Computed values

According to r2SCAN+SOC, orthorhombic RuNiAl₁₂ (Amm2) has a density of states within about 0.4 eV of the Fermi energy of 0.373 states/eV per atom.

At the DFT (LDA) level, La2Ni4GeSb3 (P-4m2) shows a density of states within about 0.4 eV of the Fermi energy of 0.544 states/eV per atom.

According to MS2, a Nb substitutional in platinum (Pt) (12.5% Nb-doped) has a density of states within about 0.4 eV of the Fermi energy of 0.934 states/eV per atom.

According to DFT-HSE06, Bi replacing Sb in orthorhombic La₅Ir₂Sb (Fmmm) (1-in-4 replacement) has a density of states within about 0.4 eV of the Fermi energy of 0.727 states/eV per atom.

According to r2SCAN+rVV10, Li substituting for Mg (site 1 of 2) in Mg3HfAu4 (P4/mmm) (1 in 12) has a density of states within about 0.4 eV of the Fermi energy of 0.435 states/eV per atom.

At the DFT (LDA) level, Ru2Rh3CoAl6 (I4/mmm) (remark: doubtful) shows a density of states within about 0.4 eV of the Fermi energy of 0.308 states/eV per atom.

At the rev-vdW-DF2 level, Zn replacing Pt (site 4 of 4) in tetragonal Pt₉CuSn₂ (P4/mmm) (1-in-18 replacement) shows a density of states within about 0.4 eV of the Fermi energy of 0.611 states/eV per atom.

According to N12, monoclinic YSc₅P₆ (C2/m) has a density of states within about 0.4 eV of the Fermi energy of 0.144 states/eV per atom.

At the DFT-r2SCAN level, a neutral Ca vacancy in CaCuO2 (Cmcm) (32-atom cell) shows a density of states within about 0.4 eV of the Fermi energy of 0.173 states/eV per atom.

According to HSEsol, orthorhombic NbCoAl (Pnma) has a density of states within about 0.4 eV of the Fermi energy of 0.590 states/eV per atom.

At the OFR2 level, Ca2Ir3O8 (R-3m) shows a density of states within about 0.4 eV of the Fermi energy of 0.573 states/eV per atom.

According to DFT-r2SCAN, Pt replacing Au in orthorhombic Ca₅Au₂Sn (Fmmm) (1-in-8 replacement) has a density of states within about 0.4 eV of the Fermi energy of 0.580 states/eV per atom.

At the DFT-r2SCAN level, Sr replacing Ru in rutile ruthenium(IV) oxide (1-in-8 replacement) shows a density of states within about 0.4 eV of the Fermi energy of 0.560 states/eV per atom.

According to DFT-HSE06, Hg replacing Al in γ-titanium aluminide (1-in-16 replacement) has a density of states within about 0.4 eV of the Fermi energy of 0.583 states/eV per atom.

At the vdW-DF2 level, Ta5W4Ru (P4/mmm) shows a density of states within about 0.4 eV of the Fermi energy of 0.581 states/eV per atom.

According to DFT-HSE06, rhombohedral HfZr₂Ti₄N₇ (R3m) has a density of states within about 0.4 eV of the Fermi energy of 0.313 states/eV per atom.

At the vdW-DF2 level, Zr replacing vanadium (12-fold site) in tetragonal V₅Se₄ (I4/m) (1-in-15 replacement) shows a density of states within about 0.4 eV of the Fermi energy of 0.735 states/eV per atom.

At the DFT-PBEsol level, Sn replacing Si (next to 10 Mo) in triclinic WMo₉Ge₄Si₂ (P1) (1-in-4 replacement) shows a density of states within about 0.4 eV of the Fermi energy of 0.658 states/eV per atom.

At the MS-B86bl level, calcium-intercalated graphite (CaC₆) shows a density of states within about 0.4 eV of the Fermi energy of 0.189 states/eV per atom.

At the DFT-HSE06 level, Pt replacing Pd (next to 7 Au and 3 Pd) in orthorhombic BaPd₅Au₇ (Imm2) (20% Pt-doped) shows a density of states within about 0.4 eV of the Fermi energy of 0.326 states/eV per atom.

At the r2SCAN+SOC level, Ta2Nb4CN5 (C2/m) shows a density of states within about 0.4 eV of the Fermi energy of 0.276 states/eV per atom.

According to DFT-r2SCAN, tetragonal ZrWO₄ (I4₁/amd) has a density of states within about 0.4 eV of the Fermi energy of 0.657 states/eV per atom.

At the BEEF-vdW level, Nb replacing Co in delafossite PtCoO₂ (1-in-7 replacement) (remark: doubtful) shows a density of states within about 0.4 eV of the Fermi energy of 0.469 states/eV per atom, a degree of spin polarisation around E_F of 24.32 % and a total spin magnetic moment of the cell of 1.841 μB.

At the DFT (LDA) level, a neutral La vacancy in LaAg3Zn2 (P6/mmm) (36-atom cell) shows a density of states within about 0.4 eV of the Fermi energy of 0.522 states/eV per atom.

According to GFN1-xTB (tight binding), a neutral Mo vacancy (site 2 of 3) in NbMo3SSe7 (P3m1) (36-atom cell) (remark: doubtful: it relaxed to a cell whose proportions differ from the given one's by over 8%) has a density of states within about 0.4 eV of the Fermi energy of 0.547 states/eV per atom.

At the rev-vdW-DF2 level, a neutral S antisite on the Hf site in trigonal HfZrS₃Te (P3̄m1) (36-atom simulation cell) shows a density of states within about 0.4 eV of the Fermi energy of 0.297 states/eV per atom.

At the DFT-HSE06 level, cubic Ni₃In₇ (Im3̄m) shows a density of states within about 0.4 eV of the Fermi energy of 0.211 states/eV per atom.

At the DFT-HSE06 level, PdIn2 (I4/mcm) shows a density of states within about 0.4 eV of the Fermi energy of 0.326 states/eV per atom.

At the DFT-r2SCAN level, a neutral Sc vacancy (15-fold site) in orthorhombic Sc₃IrO (Cmcm) (30-atom simulation cell) shows a density of states within about 0.4 eV of the Fermi energy of 0.655 states/eV per atom.

According to DFT-PBEsol, trigonal Sc₂HfN₃ (P3̄m1) has a density of states within about 0.4 eV of the Fermi energy of 0.174 states/eV per atom.

At the r2SCAN+D3(BJ)-ATM level, a neutral Y vacancy in Sr3MgY3S8 (R-3m) (30-atom cell) shows a density of states within about 0.4 eV of the Fermi energy of 0.276 states/eV per atom.

According to r2SCAN+SOC, a neutral Nb antisite on the Ta site (8-fold site) in tetragonal Ta₃NbMo₂ (P4/mmm) (24-atom simulation cell) has a density of states within about 0.4 eV of the Fermi energy of 0.958 states/eV per atom.